Calculated properties

r2SCAN+SOC gives a (110)-oriented surface of tetragonal Co₄Zn (space group I4/m) (3.9 Å thick) an average DOS within approximately ±0.2 eV of the Fermi level of 0.789 states/eV per atom, a highest spin moment of any atom of 1.998 Bohr magnetons and a maximum on-site orbital magnetic moment (absolute value) of 0.077 Bohr magnetons.
r²SCAN predicts that a (100)-oriented surface of tetragonal LaNiRuGe₂ (space group I-4m2) (12.2 Å thick) has an average DOS within approximately ±0.2 eV of the Fermi level of 0.441 states/eV per atom.